At the PET-OMat-S (machine-learned potential) level, trigonal MoCrN2 (P3m1) (uniaxial strain ε = -2% along [1-100]) shows an E_strain of 3.559 meV/atom and a σ_uniaxial (tensile > 0) of -8.129 GPa.
According to PBEsol, tetragonal GaYN2 (P4/mmm) (remark: doubtful) has an electronic density of states near the Fermi level (within about 0.2 eV) of 0.138 states/eV per atom.
According to r²SCAN, α-VSr2O4 (-0.75% (110) biaxial strain) has an electronic density of states near the Fermi level (within about 0.2 eV) of 0.286 states/eV per atom, a spin polarization near the Fermi level of 96.46 %, a maximum local spin moment of 0.992 μ_B, an E_strain of 1.512 meV/atom and an average in-plane normal stress (+ tensile, − compressive) of -2.207 GPa.
According to SevenNet-l3i5 (machine-learned potential), orthorhombic Ti3SrBa2O9 (Amm2) (-1.5% biaxial strain in (001), no Poisson relaxation) has an E_strain of 6.334 meV/atom and an average in-plane normal stress (+ tensile, − compressive) of -5.329 GPa.
According to PET-OMat-S (machine-learned potential), monoclinic WSnO5 (Pm) (+1% biaxial strain in (001), no Poisson relaxation) has an E_strain of 3.700 meV/atom and an average in-plane normal stress (+ tensile, − compressive) of 4.080 GPa.
According to PBE, tetragonal Zn4CdSe5 (I-4m2) (-1.2% (001) biaxial strain) has a conduction-band effective mass of 0.08 mₑ.
According to PBEsol, trigonal Zr3CN2 (P-3m1) (+1.5% (11-20) biaxial strain) has a mean atomic volume of 12.4 Å^3/atom.
At the r²SCAN level, Sr2RuO2S2 (Imm2) (+2% biaxial strain in the (001) plane) shows a largest S–ligand distance in the first coordination shell of 3.341 angstrom and a strain component in the direction normal to (001) of -1.242 %.